Simulation summary

NaTe [P63/mmc] by DFT-r2SCAN -> volumetric mass density 3.889 g/cm³, average nearest-neighbour interatomic distance 3.161 Å, a-axis lattice constant 4.895 Å, c lattice constant 6.196 Å, d_avg (Te site to first-shell neighbours) 3.098 Å
tetragonal Ba2BeN2 [No. 139] by mBEEF -> V/N 20 Å³/atom